First-principles data

## rs-GaN with 12.5% Ge and 4.17% charge-compensating vacancies on the cation sites, stress-free, one quasi-random Ga40Ge6N48 cell
HSE06 on r2SCAN+rVV10 geometries results
remark: the same calculation in r2SCAN+rVV10 missed its lab check
ΔE relative to wurtzite: 834.2 meV per formula unit

## W in Pm-3n, Ru migration by the vacancy mechanism, on W's site, paired with a vacancy of W
r²SCAN results
remark: this method missed its lab check on differences between solutes
Q with thermal equilibrium vacancies: 6.78 eV
activation energy for diffusion with a frozen-in vacancy concentration: 3.02 eV